At the PBEsol ΔSCF on r2SCAN+rVV10 geometries level, a C atom (bonded to H, 2 C and Sc; C-C 1.41 Å, C-Sc 2.49 Å; one of 10 alike) of intact adsorbed ScCp3 on α-cristobalite SiO2(101) with 4.9 single silanols per nm² (coverage 0.61 per nm²) (remark: not checked against measurements; partly dissociated, with a bond stretched by over 18%) shows a core-level C 1s binding-energy shift (relative to C bonded to H, 2 C and Sc in gaseous ScCp3) of -0.39 eV.